DFT results

PBE gives Sn<sub>3</sub>Sb<sub>2</sub> (tin antimonide) (space group Pn-3m) (remark: doubtful: the k-mesh, or the interpolation on it, may be too coarse) a density of electronic states g(E) within roughly 0.2 eV on either side of the Fermi level of 0.313 states/eV per atom. PBE gives copper monoxide (space group P4<sub>2</sub>/mmc) ([001] axis strained uniaxially by +1.5%) a density of electronic states g(E) within roughly 0.2 eV on either side of the Fermi level of 0.575 states/eV per atom, a mean Fermi speed of 2.863 10⁵ m/s, an elastic strain energy of 1.752 meV atom⁻¹ and a uniaxial stress (tension positive) of 3.388 GPa. PBE+D4 gives Al<sub>3</sub>PNSb (space group Imm2) (at the lattice parameters of Ga<sub>3</sub>PNSb) a density of electronic states g(E) within roughly 0.2 eV on either side of the Fermi level of 0.222 states/eV per atom. PBE predicts that Hg<sub>2</sub>ZnN<sub>2</sub> (mercury zinc nitride) (space group I4/mmm) has a density of electronic states g(E) within roughly 0.2 eV on either side of the Fermi level of 0.232 states/eV per atom. r²SCAN+rVV10 gives indium mononitride (space group P-6m2) a density of electronic states g(E) within roughly 0.2 eV on either side of the Fermi level of 0.102 states/eV per atom and an energy relative to wurtzite of 550.4 meV atom⁻¹. LDA predicts that a two-dimensional crystal of HfTaSe<sub>4</sub> (hafnium tantalum selenide) (biaxial strain ε<sub>∥</sub> = -1%) has a density of electronic states g(E) within roughly 0.2 eV on either side of the Fermi level of 0.361 states/eV per atom. PBE predicts that rock-salt HfN (space group Fm-3m) has a density of electronic states g(E) within roughly 0.2 eV on either side of the Fermi level of 0.312 states/eV per atom and a mean Fermi speed of 10.66 10⁵ m/s. PW91 predicts that VN (space group P63mc) has a density of electronic states g(E) within roughly 0.2 eV on either side of the Fermi level of 0.503 states/eV per atom, a mean Fermi speed of 2.224 10⁵ m/s and an energy relative to the WC-type phase of 365.6 meV atom⁻¹. LDA gives In<sub>3</sub>Te<sub>2</sub>S (space group I4/mmm) (at a pressure of 3 GPa) a density of electronic states g(E) within roughly 0.2 eV on either side of the Fermi level of 0.422 states/eV per atom. PBE gives CdSnH<sub>3</sub>F<sub>3</sub> (space group Pmmm) a density of electronic states g(E) within roughly 0.2 eV on either side of the Fermi level of 0.116 states/eV per atom. vdW-DF predicts that HfTiPtSe<sub>6</sub> (hafnium titanium platinum selenide) (space group P3m1) (under biaxial strain of +4.5% in the (0001) plane, other dimensions fixed) (remark: doubtful) has a density of electronic states g(E) within roughly 0.2 eV on either side of the Fermi level of 0.216 states/eV per atom. LDA gives cadmium monoxide (space group P4/nmm) (remark: doubtful) a density of electronic states g(E) within roughly 0.2 eV on either side of the Fermi level of 0.148 states/eV per atom. PBEsol predicts that TiMo3N4 (space group P-6m2) (-1.6% uniaxial strain along [11-20]) has a density of electronic states g(E) within roughly 0.2 eV on either side of the Fermi level of 0.431 states/eV per atom, an elastic strain energy of 4.229 meV atom⁻¹ and a uniaxial stress (tension positive) of -8.796 GPa. r2SCAN predicts that NbHfSn2O6 (space group Fm-3m) has a density of electronic states g(E) within roughly 0.2 eV on either side of the Fermi level of 0.440 states/eV per atom. rSCAN predicts that HfNbCN (space group P3m1) has a density of electronic states g(E) within roughly 0.2 eV on either side of the Fermi level of 0.608 states/eV per atom and a mean Fermi speed of 3.022 10⁵ m/s. PBEsol predicts that Sn<sub>3</sub>Si (tin silicide) (space group P3m1) has a density of electronic states g(E) within roughly 0.2 eV on either side of the Fermi level of 0.103 states/eV per atom. vdW-DF-cx predicts that ordered W$_{0.5}$Mo$_{0.5}$PBr (space group P-6m2, no. 187) (at 0.5 GPa) has a density of electronic states g(E) within roughly 0.2 eV on either side of the Fermi level of 0.933 states/eV per atom. PBE gives IrCo<sub>3</sub>GeSi<sub>3</sub> (space group Pm) (at the lattice parameters of IrPt<sub>3</sub>GeSi<sub>3</sub>) a density of electronic states g(E) within roughly 0.2 eV on either side of the Fermi level of 0.750 states/eV per atom. r²SCAN+D4 gives In2GaTe2Se (space group Immm) (at 2 GPa) a density of electronic states g(E) within roughly 0.2 eV on either side of the Fermi level of 0.332 states/eV per atom. PBEsol gives a two-dimensional crystal of HfVSe<sub>4</sub> (hafnium vanadium selenide) a density of electronic states g(E) within roughly 0.2 eV on either side of the Fermi level of 0.456 states/eV per atom, a DOS spin polarization near E<sub>F</sub> of 72.95 % and a largest local spin magnetic moment μ<sub>spin</sub> of 1.134 Bohr magnetons. r2SCAN gives intermetallic WMo (space group R-3m) a density of electronic states g(E) within roughly 0.2 eV on either side of the Fermi level of 0.693 states/eV per atom, a mean Fermi speed of 7.105 10⁵ m/s and an energy relative to the CsCl-type phase of 441.6 meV atom⁻¹. PBE+D3(BJ) gives Ti<sub>2</sub>VS<sub>2</sub>Se<sub>4</sub> (space group P3m1) a density of electronic states g(E) within roughly 0.2 eV on either side of the Fermi level of 0.359 states/eV per atom, a DOS spin polarization near E<sub>F</sub> of 18.02 % and a largest local spin magnetic moment μ<sub>spin</sub> of 0.999 Bohr magnetons. PBEsol gives Mn<sub>6</sub>InGaN<sub>2</sub> (manganese indium gallium nitride) (space group P4/mmm) a density of electronic states g(E) within roughly 0.2 eV on either side of the Fermi level of 0.802 states/eV per atom, a DOS spin polarization near E<sub>F</sub> of -31.31 % and a largest local spin magnetic moment μ<sub>spin</sub> of 2.035 Bohr magnetons. PBE gives NiAs-type titanium(II) selenide (space group P6<sub>3</sub>/mmc) a density of electronic states g(E) within roughly 0.2 eV on either side of the Fermi level of 0.623 states/eV per atom and a mean Fermi speed of 2.387 10⁵ m/s.